First-principles data

SbTeSe4 (space group P2/m, monoclinic)
functional: rev-vdW-DF2
density of states N(E) averaged over approximately EF ± 0.4 eV: 0.367 states/eV per atom
relative energy E_rel (reference: C2/c ordering): -0.402 meV/atom